[r²SCANh] cubic Li7Mg7AlP8 (F-43m, #216): density = 1.96 g/cm³
[r²SCAN+rVV10] monoclinic VCu3P2 (Cm, #8) (remark: the magnetic order is undecided): net moment = 0.01 μB/atom